DFT results

According to PBE+SOC, monoclinic Si<sub>4</sub>TaW in C2/m (+2.4% biaxial strain in the (010) plane) has a density of states within about 0.2 eV of the Fermi level of 0.272 states/eV per atom.
According to DFT (PBEsol), tetragonal Al<sub>4</sub>Ni<sub>3</sub>Pt in P4/mmm has a density of states within about 0.2 eV of the Fermi level of 0.409 states/eV per atom.
According to DFT-LDA, ZrTaSiN in R3m has a density of states within about 0.2 eV of the Fermi level of 0.408 states/eV per atom and a mean Fermi velocity of 4.255 10⁵ m/s.
According to vdW-DF2, Ni3Sn3In in Cm has a density of states within about 0.2 eV of the Fermi level of 0.608 states/eV per atom.
According to PW91, trigonal AgCaGaSb<sub>2</sub> in P3m1 (+2% biaxial strain in the (0001) plane, other dimensions held) has a density of states within about 0.2 eV of the Fermi level of 0.284 states/eV per atom.
According to DFT (PBE), Zn5In in R32 has a density of states within about 0.2 eV of the Fermi level of 0.240 states/eV per atom.
At the r²SCAN+D3(BJ) level, orthorhombic CuInO in Cmme (at 3 GPa) shows a density of states within about 0.2 eV of the Fermi level of 0.120 states/eV per atom.
According to optB86b-vdW, GeSSe in P3m1 has a density of states within about 0.2 eV of the Fermi level of 0.223 states/eV per atom.
According to PBE+D3(BJ), hexagonal GaS<sub>2</sub>Se<sub>2</sub>V in P-6m2 has a density of states within about 0.2 eV of the Fermi level of 0.680 states/eV per atom, a spin polarisation near the Fermi level of -35.30 % and a largest spin moment on one atom of 0.872 μB.
According to PW91, hexagonal B<sub>4</sub>CrFe in P-6m2 (+2% uniaxial strain along [1-100]) has a density of states within about 0.2 eV of the Fermi level of 0.476 states/eV per atom.
At the DFT (PBE) level, Ti2Se in P-3m1 (remark: doubtful) shows a density of states within about 0.2 eV of the Fermi level of 0.446 states/eV per atom.
At the PBE+D3(BJ) level, trigonal SSe<sub>2</sub>Sn<sub>2</sub>Te in P3m1 (on the lattice of Mo2SSe2Te) shows a density of states within about 0.2 eV of the Fermi level of 0.487 states/eV per atom.
According to optB86b-vdW, Nb has a density of states within about 0.2 eV of the Fermi level of 1.533 states/eV per atom and a mean Fermi velocity of 5.541 10⁵ m/s.
At the DFT (PBEsol) level, cubic BiO<sub>6</sub>Sn<sub>2</sub>Ti in Fm-3m shows a density of states within about 0.2 eV of the Fermi level of 0.203 states/eV per atom.
According to DFT-LDA, monoclinic GeSi in C2/c has a density of states within about 0.2 eV of the Fermi level of 0.135 states/eV per atom.
According to r2SCAN meta-GGA, orthorhombic S<sub>4</sub>SnV in Cmmm (at 1.5 GPa) has a density of states within about 0.2 eV of the Fermi level of 0.264 states/eV per atom, a spin polarisation near the Fermi level of 68.78 % and a largest spin moment on one atom of 1.305 μB.